Simulation summary

Q: What does LAK on r2SCAN geometries give for an O atom (bonded to 2 Ga and 1 Zn; 3.11 Å from the defect) at an O vacancy holding one H (charge +1; as H on metal; the missing O was bonded to 2 In, 1 Ga and 1 Zn; nearest metals Ga at 1.8 Å, Zn at 2.0 Å, In at 2.5 Å, In at 3.1 Å and In at 3.7 Å) in reduced-density amorphous InGaZnO4 (ρ = 5.24 g cm⁻³) (remark: such values missed their lab check; a learned potential made the glass)?
A: The nuclear quadrupole coupling constant C_Q of ¹⁷O is 4.30 MHz.

Q: What does DFT-r2SCAN give for an O atom (bonded to 1 Ga and 3 Zn at 1.85 to 2.08 Å) in amorphous In-Ga-Zn oxide (In:Ga:Zn = 2:1:2) (defect-free, quenched sample 3) (remark: such values missed their lab check; a learned potential made the glass)?
A: The nuclear quadrupole coupling constant C_Q of ¹⁷O is -2.82 MHz and the EFG asymmetry parameter η is 0.72.

Q: What does HSE06 on r2SCAN geometries give for an O atom (bonded to 1 In, 1 Ga and 1 Zn; 3.64 Å from the defect) at interstitial H (charge -1; as H on metal; nearest metals Zn at 1.7 Å, Zn at 1.7 Å, Ga at 2.8 Å, Ga at 3.0 Å and Ga at 3.4 Å) in amorphous 1:3:2 indium-gallium-zinc oxide (remark: such values missed their lab check; a learned potential made the glass; usually not the lowest form at this charge)?
A: The nuclear quadrupole coupling constant C_Q of ¹⁷O is 4.71 MHz.

Task: estimate the HSE06 on r2SCAN geometries result for an O atom (bonded to 3 Ga; 1.54 Å from the defect) at interstitial H (charge -1; as a hydroxyl; nearest metals Ga at 2.4 Å, Ga at 2.5 Å, Ga at 2.5 Å, Ga at 2.6 Å and Ga at 2.7 Å) in non-crystalline Ga2O3 (remark: such values missed their lab check; a learned potential made the glass; metals trap two of the electrons, and in HSE06 such forms are almost never as stable as charge +1; includes a lasting rearrangement of the glass).
Answer: nuclear quadrupole coupling constant C_Q of ¹⁷O 4.49 MHz

Q: What does LAK on r2SCAN geometries give for an O atom (of a hydroxyl; neighbours In at 2.13 Å (which has 5 O), In at 2.26 Å (6 O), In at 2.56 Å (6 O); H at 0.979 Å; 0.98 Å from the defect) at interstitial H (charge -1; as a hydroxyl; nearest metals In at 2.7 Å, In at 2.7 Å, Ga at 2.9 Å, In at 3.0 Å and In at 3.0 Å) in a-In-Ga-O (cation ratio In:Ga = 1:1) (remark: such values missed their lab check; a learned potential made the glass; metals trap two of the electrons, and in HSE06 such forms are almost never as stable as charge +1)?
A: The nuclear quadrupole coupling constant C_Q of ¹⁷O is -5.58 MHz and the EFG asymmetry parameter η is 0.42.

Q: What does HSE06 on r2SCAN geometries give for an O atom (bonded to 2 In and 1 Ga at 1.84 to 2.16 Å) in amorphous In-Ga-Zn oxide (In:Ga:Zn = 3:1:1) (defect-free, quenched sample 4) (remark: such values missed their lab check; a learned potential made the glass)?
A: The nuclear quadrupole coupling constant C_Q of ¹⁷O is 5.00 MHz.

Q: What does LAK on r2SCAN geometries give for an O atom (bonded to 1 Ga and 3 Zn; 3.96 Å from the defect) at an O vacancy holding two H (charge +2; as one H on metal and a hydroxyl; the missing O was bonded to 1 In, 1 Ga and 1 Zn; nearest metals Ga at 2.1 Å, Zn at 2.5 Å, In at 2.7 Å, Zn at 3.3 Å and Ga at 3.5 Å) in amorphous 1:3:6 indium-gallium-zinc oxide (remark: such values missed their lab check; a learned potential made the glass)?
A: The nuclear quadrupole coupling constant C_Q of ¹⁷O is -1.39 MHz.

Q: What does LAK on r2SCAN geometries give for an O atom (bonded to 1 In and 3 Zn; 3.63 Å from the defect) at interstitial H (charge -1; as H on metal; nearest metals Ga at 1.5 Å, In at 2.3 Å, Zn at 2.5 Å, Zn at 2.5 Å and Zn at 3.1 Å) in amorphous 1:1:4 indium-gallium-zinc oxide (remark: such values missed their lab check; a learned potential made the glass; usually not the lowest form at this charge; includes a lasting rearrangement of the glass)?
A: The nuclear quadrupole coupling constant C_Q of ¹⁷O is -1.02 MHz.

Task: estimate the HSE06 on r2SCAN geometries result for an O atom (neighbours In at 2.08 Å (which has 5 O), In at 2.09 Å (6 O), In at 2.21 Å (5 O); 3.61 Å from the defect) at an O vacancy (charge 0; the missing O was bonded to 3 In; nearest metals In at 1.9 Å, In at 2.4 Å, In at 3.1 Å, In at 3.7 Å and In at 3.8 Å) in non-crystalline In2O3 (remark: such values missed their lab check; a learned potential made the glass; the structure isn't a minimum in HSE06; it may ionize in a larger cell; includes a lasting rearrangement of the glass).
Answer: nuclear quadrupole coupling constant C_Q of ¹⁷O 4.86 MHz and EFG asymmetry parameter η 0.37

Q: What does DFT-r2SCAN give for an O atom (bonded to 2 Ga and 2 Zn; 3.67 Å from the defect) at interstitial H (charge -1; as a hydroxyl; nearest metals Ga at 2.4 Å, Ga at 2.6 Å, Ga at 2.6 Å, Ga at 2.8 Å and Zn at 2.8 Å) in a-Ga-Zn-O (cation ratio Ga:Zn = 5:1) (remark: such values missed their lab check; a learned potential made the glass; it may ionize in a larger cell; metals trap two of the electrons, and in HSE06 such forms are almost never as stable as charge +1; includes a lasting rearrangement of the glass)?
A: The nuclear quadrupole coupling constant C_Q of ¹⁷O is 3.02 MHz and the EFG asymmetry parameter η is 0.33.

Q: What does LAK on r2SCAN geometries give for an O atom (bonded to 3 In and 1 Zn; 2.63 Å from the defect) at an O vacancy holding two H (charge 0; as two H on metals; the missing O was bonded to 3 In; nearest metals In at 2.0 Å, In at 2.1 Å, In at 2.3 Å, In at 2.8 Å and In at 3.3 Å) in a-In-Zn-O (cation ratio In:Zn = 5:1) (remark: such values missed their lab check; a learned potential made the glass)?
A: The nuclear quadrupole coupling constant C_Q of ¹⁷O is 4.47 MHz.

Task: estimate the DFT-r2SCAN result for an O atom (bonded to 2 In and 2 Zn at 2.02 to 2.19 Å) in amorphous 2:2:1 indium-gallium-zinc oxide (pristine, quenched model 8) (remark: such values missed their lab check; a learned potential made the glass).
Answer: nuclear quadrupole coupling constant C_Q of ¹⁷O 1.39 MHz and EFG asymmetry parameter η 0.66

Q: What does DFT-r2SCAN give for an O atom (bonded to 3 In and 1 Ga; 3.81 Å from the defect) at an O vacancy (charge +2; the missing O was bonded to 3 In and 1 Zn; nearest metals In at 2.2 Å, In at 2.2 Å, In at 2.4 Å, Zn at 2.9 Å and In at 3.6 Å) in amorphous In-Ga-Zn oxide (In:Ga:Zn = 2:1:1) (remark: such values missed their lab check; a learned potential made the glass; includes a lasting rearrangement of the glass)?
A: The nuclear quadrupole coupling constant C_Q of ¹⁷O is 2.55 MHz and the EFG asymmetry parameter η is 0.65.

Q: What does LAK on r2SCAN geometries give for an O atom (bonded to 2 In and 1 Ga; 3.76 Å from the defect) at an O vacancy holding one H (charge -1; as H on metal; the missing O was bonded to 1 In, 1 Ga and 1 Zn; nearest metals Zn at 1.8 Å, In at 1.8 Å, In at 2.8 Å, In at 2.9 Å and Ga at 3.1 Å) in amorphous 4:2:3 indium-gallium-zinc oxide (remark: such values missed their lab check; a learned potential made the glass; metals trap two of the electrons, and in HSE06 such forms are almost never as stable as charge +1)?
A: The nuclear quadrupole coupling constant C_Q of ¹⁷O is 5.77 MHz.

Task: estimate the HSE06 on r2SCAN geometries result for an O atom (bonded to 1 In and 2 Ga; 2.71 Å from the defect) at an O vacancy holding one H (charge -1; as H on metal; the missing O was bonded to 1 In and 2 Ga; nearest metals Ga at 1.8 Å, Ga at 1.8 Å, In at 2.1 Å, Ga at 3.6 Å and Ga at 3.6 Å) in amorphous In-Ga-Zn oxide (In:Ga:Zn = 2:3:1) (remark: such values missed their lab check; a learned potential made the glass; it may ionize in a larger cell; metals trap two of the electrons, and in HSE06 such forms are almost never as stable as charge +1).
Answer: nuclear quadrupole coupling constant C_Q of ¹⁷O 6.00 MHz